DFT results

## gaseous Co(CO), name: carbonylcobalt
ωB97M-V//ωB97X-D3(BJ) results
remark: spin-contaminated
change in cation energy upon geometry optimization from the neutral structure: -0.31 eV
E(anion//anion) − E(anion//neutral): -0.02 eV

## gaseous GeH3(NiPr2), name: (diisopropylamino)germane
ωB97M-V//ωB97X-D3(BJ) results
change in cation energy upon geometry optimization from the neutral structure: -0.43 eV

## gaseous RhOF, name: fluorooxorhodium
ωB97M-V//ωB97X-D3(BJ) results
change in cation energy upon geometry optimization from the neutral structure: -0.45 eV
E(anion//anion) − E(anion//neutral): -0.14 eV

## gaseous BiBr, name: bismuth monobromide
ωB97M-V//ωB97X-D3(BJ) results
change in cation energy upon geometry optimization from the neutral structure: -0.07 eV
E(anion//anion) − E(anion//neutral): -0.12 eV

## gaseous Ir(C5Me5)(cod), name: (1,5-cyclooctadiene)(pentamethylcyclopentadienyl)iridium
ωB97M-V//ωB97X-D3(BJ) results
change in cation energy upon geometry optimization from the neutral structure: -0.49 eV

## gaseous IF, name: iodine monofluoride
ωB97M-V//ωB97X-D3(BJ) results
change in cation energy upon geometry optimization from the neutral structure: -0.07 eV
E(anion//anion) − E(anion//neutral): -0.91 eV

## gaseous As(OH), name: hydroxoarsenic
ωB97M-V//ωB97X-D3(BJ) results
change in cation energy upon geometry optimization from the neutral structure: -0.16 eV
E(anion//anion) − E(anion//neutral): -0.11 eV

## gaseous Te(SiMe3)F, name: fluoro(trimethylsilyl)tellurium
ωB97M-V//ωB97X-D3(BJ) results
change in cation energy upon geometry optimization from the neutral structure: -0.26 eV
E_anion(relaxed) − E_anion(vertical attachment) for an anion that rearranges: -1.38 eV

## gaseous Mo(CO)4(N2), name: tetracarbonyl(dinitrogen)molybdenum
ωB97M-V//ωB97X-D3(BJ) results
change in cation energy upon geometry optimization from the neutral structure: -0.30 eV
E(anion//anion) − E(anion//neutral): -0.13 eV

## gaseous SiF3(NHMe), name: trifluoro(methylamino)silane
ωB97M-V//ωB97X-D3(BJ) results
change in cation energy upon geometry optimization from the neutral structure: -0.63 eV

## gaseous AlCl2(OCH2CF3), name: dichloro(2,2,2-trifluoroethoxo)aluminium
ωB97M-V//ωB97X-D3(BJ) results
change in cation energy upon geometry optimization from the neutral structure: -0.63 eV

## gaseous PS, name: phosphorus monosulfide
ωB97M-V//ωB97X-D3(BJ) results
change in cation energy upon geometry optimization from the neutral structure: -0.11 eV
E(anion//anion) − E(anion//neutral): -0.17 eV